Calculated properties

r²SCAN with spin-orbit coupling predicts that CdAl2GeAs4 (I-4) has an electronic band gap E_g at the r²SCAN+SOC level of 0.66 eV.